First-principles data

Calculations on a Nb dopant on a W site (next to 6 Se) in W<sub>3</sub>MoS<sub>2</sub>Se<sub>6</sub> [Cm] (on 1 of 6 sublattice sites) with vdW-DF-cx (remark: doubtful) yield a total spin magnetic moment of the cell of 0.002 μ_B and a maximum local spin moment of 0.001 μ_B.

Calculations on Cr substituting for Sn in Sr2SnO4 [P42/ncm] (1 in 4) with r²SCAN yield a total spin magnetic moment of the cell of 2 μ_B and a maximum local spin moment of 1.768 μ_B.

With r²SCAN, we obtain for Mo substituting for Zn in stannite Cu2ZnSiTe4 [I-42m] (1 in 4) (remark: doubtful: the moment doesn't fit the electron count, so bands are partly filled on this k-mesh) a total spin magnetic moment of the cell of 1.852 μ_B and a maximum local spin moment of 1.343 μ_B.

With r²SCAN, we obtain for a Fe dopant on an Al site (site 2 of 2) in grossite calcium dialuminate (on 1 of 16 sublattice sites) (remark: doubtful: the cell isn't fully relaxed) a total spin magnetic moment of the cell of 5 μ_B and a maximum local spin moment of 3.832 μ_B.

Calculations on a Fe dopant on a vanadium site in zinc orthovanadate [Cmce] (on 1 of 4 sublattice sites) with r²SCAN yield a total spin magnetic moment of the cell of 3 μ_B and a maximum local spin moment of 2.202 μ_B.

Calculations on a Fe dopant on a W site in tetragonal tungsten trioxide [P4/nmm] (doped with 25% iron) with GGA-PBEsol yield a total spin magnetic moment of the cell of 4 μ_B and a maximum local spin moment of 1.833 μ_B.

Calculations on the neutral Sr vacancy in Li<sub>2</sub>SrSe<sub>2</sub> [P-3m1] (30 atoms/cell) with r²SCAN (remark: doubtful: the moment doesn't fit the electron count, so bands are partly filled on this k-mesh) yield a total spin magnetic moment of the cell of 1.329 μ_B and a maximum local spin moment of 0.115 μ_B.

Calculations on neutral interstitial Cl in RbKTl<sub>2</sub>Cl<sub>4</sub> [P2/m] (32 atoms/cell) with r²SCAN yield a total spin magnetic moment of the cell of 1 μ_B and a maximum local spin moment of 0.163 μ_B.

With WC, we obtain for an As dopant on a Se site (site 1 of 2) in a sheet of ZrSe<sub>2</sub>I<sub>2</sub> (on 1 of 12 sublattice sites) a total spin magnetic moment of the cell of 1 μ_B and a maximum local spin moment of 0.355 μ_B.

Calculations on a Fe dopant on an Al site in D0c Pt<sub>3</sub>Al (on 1 of 8 sublattice sites) with r²SCAN (remark: doubtful) yield a total spin magnetic moment of the cell of 4.925 μ_B.

With HSE, we obtain for an O dopant on a N site in manganese mononitride [I4/mmm] (on 1 of 16 sublattice sites) (remark: doubtful: the result may have an error that comes from the set-up or the analysis) a total spin magnetic moment of the cell of 0.198 μ_B.

With GGA-PBEsol, we obtain for Pb substituting for In in In2Si2O7 [C2/m] (1 in 6) a total spin magnetic moment of the cell of 0.974 μ_B and a maximum local spin moment of 0.190 μ_B.

With vdW-DF-cx, we obtain for a Ta dopant on a Lu site in zircon-type lutetium orthovanadate [I4<sub>1</sub>/amd] (on 1 of 6 sublattice sites) a total spin magnetic moment of the cell of 1.924 μ_B and a maximum local spin moment of 0.741 μ_B.

With HSE, we obtain for an I dopant on a Cl site in americium oxychloride [P4/nmm] (on 1 of 8 sublattice sites) a total spin magnetic moment of the cell of 48 μ_B and a maximum local spin moment of 5.977 μ_B.

Calculations on a Sb dopant on a Se site (site 1 of 2) in Mg<sub>3</sub>Se<sub>2</sub>Te [Cc] (on 1 of 16 sublattice sites) with vdW-DF-cx yield a total spin magnetic moment of the cell of 1 μ_B and a maximum local spin moment of 0.244 μ_B.

Calculations on the neutral Sb vacancy (site 3 of 3) in Ga<sub>6</sub>AlSb<sub>7</sub> [R3] (28 atoms/cell) with GGA-PBEsol (remark: doubtful) yield a total spin magnetic moment of the cell of 0.204 μ_B and a maximum local spin moment of 0.014 μ_B.

Calculations on C substituting for O in cubic SrTiO3 [Pm-3m] (1 in 24) with BEEF-vdW yield a total spin magnetic moment of the cell of 2 μ_B and a maximum local spin moment of 0.688 μ_B.

With HSE, we obtain for a neutral H(i) center in NdPd3S4 [Pm-3n] (periodic cell with 32 atoms) a total spin magnetic moment of the cell of 11.07 μ_B and a maximum local spin moment of 2.998 μ_B.

With r²SCAN, we obtain for a Fe dopant on a Mn site in FrMnF<sub>3</sub> [Pm-3m] (on 1 of 6 sublattice sites) a total spin magnetic moment of the cell of 1 μ_B and a maximum local spin moment of 4.455 μ_B.

With OFR2, we obtain for the neutral P vacancy in CdSnPAs [P1] (32 atoms/cell) (remark: doubtful: the moment doesn't fit the electron count, so bands are partly filled on this k-mesh) a total spin magnetic moment of the cell of 0.770 μ_B and a maximum local spin moment of 0.096 μ_B.

Calculations on a Li dopant on a Zr site in c-zirconium(IV) nitride [I-43d] (on 1 of 12 sublattice sites) with r²SCAN (remark: doubtful) yield a total spin magnetic moment of the cell of 0.264 μ_B and a maximum local spin moment of 0.053 μ_B.

With HSE, we obtain for the neutral Ga vacancy (5-fold site) in Y<sub>4</sub>FeGa<sub>12</sub> [Im-3m] (34 atoms/cell) (remark: doubtful) a total spin magnetic moment of the cell of 5.044 μ_B.

Calculations on an In dopant on a Si site in silicon disulfide [P2<sub>1</sub>/c] (doped with 12.5% indium) with MS0 yield a total spin magnetic moment of the cell of 0.997 μ_B and a maximum local spin moment of 0.285 μ_B.

With GGA-PBEsol, we obtain for the neutral Cs vacancy (7-fold site) in Cs<sub>2</sub>NaVO<sub>4</sub> [P2<sub>1</sub>/m] (32 atoms/cell) (remark: doubtful) a total spin magnetic moment of the cell of 0.054 μ_B and a maximum local spin moment of 0.114 μ_B.